Simulation summary

Within r2SCAN and r2SCAN+rVV10, Al₂Te₃ (#9) is found to have a static k value of 9.7.
Within r²SCAN, Ba₃Hf₂TiO₉ (#164) is found to have a static k value of 63.9.
Within r2SCAN and r2SCAN+rVV10, tetragonal TmAgTe₂ is found to have a static k value of 17.5.
LaIrF₆ (#225) was studied in r²SCAN (remark: has imaginary modes), where its static k value equals 4.9.
Within r²SCAN, Mg₂InTaO₆ (#146) is found to have a static k value of 15.2.
Within r2SCAN and r2SCAN+rVV10, SrCd₂Sb₂ (#164) is found to have a static k value of 20.3.
double perovskite NaNd₂IrO₆ was studied in r2SCAN and HSE06, where its static k value equals 16.1.
Within r²SCAN, β-BaB₂O₄ is found to have a static k value of 7.6. In experiments on it, the static permittivity is 6.7 (single crystal, in the basal plane, low frequency).
Within r²SCAN, K₅La₄Si₄O₁₆F (#82) is found to have a static k value of 12.2.
Mn₂FeCr₃O₈ (#166) was studied in r2SCAN+U and HSE06, where its static k value equals 10.8.
Within r2SCAN+U and HSE06, BaNi₄O₈ (#166) is found to have a static k value of 10.6.
Within r2SCAN and r2SCAN+rVV10, CsSnSe₃ (#2) is found to have a static k value of 10.1.
SrAsF₅ (#57) was studied in r²SCAN, where its static k value equals 12.9.
RhS2O6F2 (P-1) was studied in r2SCAN+rVV10 and HSE06, where its static k value equals 3.9.
double perovskite Lu₂NiMnO₆ was studied in r2SCAN+U and HSE06, where its static k value equals 16.4.
Within r2SCAN+U and HSE06, Lu₂Co(SO₄)₂(TeO₃)₂ (#2) is found to have a static k value of 8.2.
Within r2SCAN and r2SCAN+rVV10, Ba₂ZnP₂ (#36) is found to have a static k value of 17.2.
Within r2SCAN and r2SCAN+rVV10, La₅GaSe₈ (#82) is found to have a static k value of 29.9.
Within r2SCAN and r2SCAN+rVV10, YAlSe3 (Pm) is found to have a static k value of 11.4.
Within r²SCAN, KLiYF₅ (#14) is found to have a static k value of 6.6.
Cs2MnSe2 (Ibam) was studied in r2SCAN+rVV10 and HSE06, where its static k value equals 7.3.
BaNb₂N₄ (#9) was studied in r²SCAN, where its static k value equals 14.5.
Within r²SCAN, AuAsOS (#4) is found to have a static k value of 7.0.
Within r2SCAN and r2SCAN+rVV10, alpha-NaFeO2-type KBiS₂ is found to have a static k value of 41.0.